Task: estimate the DFT-r2SCAN result for Ti₃CN (C2/m).
Answer: volume 11.7 Å³ per atom

Task: estimate the DFT-HSE06 result for ZnPt₂O₅ (Pnma).
Answer: volume 12.4 Å³ per atom

Task: estimate the DFT-r2SCAN result for Au₄Cd₃Zn (Im-3m).
Answer: volume 18.1 Å³ per atom

Q: What does DFT-r2SCAN give for Sc3ON (Fddd)?
A: The volume is 13.8 Å³ per atom.